At the HSE06 hybrid DFT level, Rb₂Ba₅F₁₂ (R3̄m, No. 166) shows a theoretical least direct gap of 7.28 eV.

According to HSE06 hybrid DFT, Ca₃(BO₃)P (P6₃/mmc, No. 194) has a theoretical least direct gap of 3.30 eV.

According to HSE06 hybrid DFT, Cd5Be2O7 (Cc) has a theoretical least direct gap of 2.12 eV.

According to HSE06 hybrid DFT, AcAl3Te6 (P4/ncc) has a theoretical least direct gap of 2.06 eV and a theoretical band gap with spin-orbit coupling of 1.80 eV.